Calculated properties

At the r2SCAN meta-GGA level, Y2Rh3Ir in R-3m, No. 166 shows a ħω_p (intraband, unscreened) of 3.39 eV, a first (lowest) plasmon energy of 9.97 eV, a plasmonic FOM (−Re ε/Im ε) at 633 nm of 0.42, a solar energy absorption of an opaque layer of 33 %, a T_vis of a 10 nm film of 17 % and a width of the hyperbolic region of 0.00 eV.

At the r2SCAN meta-GGA level, Rh2TaGe in I4/mmm shows a ħω_p (intraband, unscreened) of 4.35 eV, a lowest principal unscreened plasma frequency of 4.17 eV, a first (lowest) plasmon energy of 17.95 eV, a solar energy absorption of an opaque layer of 46 %, a T_vis of a 10 nm film of 20 % and a width of the hyperbolic region of 0.00 eV.

At the r2SCAN meta-GGA level, beta-ZrSi in Cmcm shows a ħω_p (intraband, unscreened) of 3.67 eV, a lowest principal unscreened plasma frequency of 3.40 eV, a first (lowest) plasmon energy of 18.22 eV, a solar energy absorption of an opaque layer of 46 %, a T_vis of a 10 nm film of 28 % and a width of the hyperbolic region of 0.00 eV.

At the r2SCAN meta-GGA level, Ca2NiRhGe4 in Amm2, No. 38 shows a ħω_p (intraband, unscreened) of 4.73 eV, a lowest principal unscreened plasma frequency of 3.94 eV, a first (lowest) plasmon energy of 15.94 eV, a solar energy absorption of an opaque layer of 45 %, a T_vis of a 10 nm film of 37 % and a width of the hyperbolic region of 0.00 eV.

At the r2SCAN meta-GGA level, ordered YNi2Ge0.5Si1.5 in P-4m2, No. 115 shows a ħω_p (intraband, unscreened) of 4.95 eV, a lowest principal unscreened plasma frequency of 3.99 eV, a first (lowest) plasmon energy of 17.16 eV, a plasmonic FOM (−Re ε/Im ε) at 633 nm of 0.20, a solar energy absorption of an opaque layer of 42 % and a T_vis of a 10 nm film of 39 %.

At the r2SCAN meta-GGA level, ZrRuPdGa in I-4m2, No. 119 shows a ħω_p (intraband, unscreened) of 4.65 eV, a lowest principal unscreened plasma frequency of 1.72 eV, a first (lowest) plasmon energy of 14.39 eV, a solar energy absorption of an opaque layer of 44 %, a T_vis of a 10 nm film of 20 % and a width of the hyperbolic region of 0.29 eV.

At the r2SCAN meta-GGA level, HoFe2Ge2 in I4/mmm, No. 139 shows a ħω_p (intraband, unscreened) of 3.94 eV, a lowest principal unscreened plasma frequency of 3.73 eV, a first (lowest) plasmon energy of 16.63 eV, a plasmonic FOM (−Re ε/Im ε) at 633 nm of 0.05, a solar energy absorption of an opaque layer of 48 % and a T_vis of a 10 nm film of 33 %.

According to r2SCAN meta-GGA, VFeRuIr in Pmmm, No. 47 has a ħω_p (intraband, unscreened) of 4.48 eV, a lowest principal unscreened plasma frequency of 3.99 eV, a solar energy absorption of an opaque layer of 33 %, a T_vis of a 10 nm film of 9 %, a width of the hyperbolic region of 0.00 eV and an average interband ε₂ between 800 and 2500 nm of 57.

At the r2SCAN meta-GGA level, Zr4RhAg in P4/mmm, No. 123 shows a ħω_p (intraband, unscreened) of 3.62 eV, a lowest principal unscreened plasma frequency of 2.70 eV, a first (lowest) plasmon energy of 12.70 eV, a plasmonic FOM (−Re ε/Im ε) at 633 nm of 0.01, a solar energy absorption of an opaque layer of 40 % and a T_vis of a 10 nm film of 18 %.

According to r2SCAN meta-GGA, Sc3Ni8Zn in R3m, No. 160 has a ħω_p (intraband, unscreened) of 3.17 eV, a first (lowest) plasmon energy of 11.78 eV, a plasmonic FOM (−Re ε/Im ε) at 633 nm of 0.57, a solar energy absorption of an opaque layer of 36 %, a T_vis of a 10 nm film of 25 % and a width of the hyperbolic region of 0.00 eV.

At the r2SCAN meta-GGA level, AuSc4TeSe2 in P2/m, No. 10 shows a ħω_p (intraband, unscreened) of 2.88 eV, a lowest principal unscreened plasma frequency of 2.30 eV, a first (lowest) plasmon energy of 15.99 eV, a plasmonic FOM (−Re ε/Im ε) at 633 nm of 0.05, a solar energy absorption of an opaque layer of 53 % and a T_vis of a 10 nm film of 46 %.

At the r2SCAN meta-GGA level, CeS in Fm-3m shows a ħω_p (intraband, unscreened) of 3.82 eV, a first (lowest) plasmon energy of 3.11 eV, a width of the transparent region above the plasmon frequency of 0.00 eV, a plasmonic FOM (−Re ε/Im ε) at 633 nm of 0.21, a solar energy absorption of an opaque layer of 43 % and a T_vis of a 10 nm film of 53 %. Experiment gives it a plasma energy of 4.83 eV (single crystal, unscreened, from low-energy Drude fit, reflectivity).